Calculations on TiFeCoIn (F-43m) with DFT-PBEsol yield a calculated band gap of 0.0 eV.
Calculations on Ni3Fe (I4/mmm) (on the lattice of Ni3Sn) with DFT-HSE06 yield a calculated band gap of 0.0 eV.
Calculations on CoOBr (Pmmn, #59) with r2SCAN+rVV10 yield a calculated band gap of 0.4 eV.
Calculations on Cd2ZnWO6 (P21/c, #14) (+1.5% shear strain between [001] and [010]) with DFT-HSE06 yield a calculated band gap of 4.0 eV.
Calculations on C2Cl4N3P (Cmcm, #63) with HISS yield a calculated band gap of 5.4 eV.
Calculations on MnNi2Ga (P4/mmm, #123) with PBEsol+DMFT (remark: not the ground state) yield a calculated band gap of 0.0 eV. As measured, MnNi2Ga (phase not stated) has a band gap of 0 eV (metallic, no gap).
With DFT-HSE06, we obtain for In2F3 (C2/m, #12) (+0.75% biaxial strain in the (001) plane) a calculated band gap of 2.1 eV.
Calculations on Na2Li2TiS2O2 (C2/m) (at 4 GPa) with vdW-DF-cx (remark: doubtful: the gap is so narrow that the bands may be crossed or inverted) yield a calculated band gap of 0.1 eV.